First-principles data

Crystal, Space group, System, Functional, Cell volume per atom [A^3/atom]
In2Al4P3Sb3, P3m1, "(11-20) biaxial strain, ε = -3%", DFT (r2SCAN), 25
SrAgGaN, P4/nmm, -, PET-MAD-S 1.6 (machine-learned potential), 19